First-principles data

The (11-20) surface of tantalum niobium nitride TaNbN in P3m1 (7.7 Å film) was studied in GGA-PBEsol, where its surface energy equals 2.97 J m-2.

Within r²SCAN, a substitutional arsenic impurity at the germanium site (AsGe) (next to 3 Hf and 1 Sn) in tin hafnium germanide SnHfGe2 in R3m (7.14% As) (remark: doubtful: the average over energy may be far from the value at the Fermi level itself, and can even change the other way) is found to have a DOS near EF (about ±0.4 eV) of 0.189 states/eV per atom.